Computed values

Formula  Theory  Theoretical energy band gap [eV]  experiment
B1 KI  LDA  3.57  band gap = 6.2 eV (B1 (NaCl-type))